Computed values

Crystal, Space group, Case, Functional, Work function [eV]
(010)-oriented Hf3ZrC2N2 surface, C2/m, t_film = 8.1 Å, PBEsol, 3.3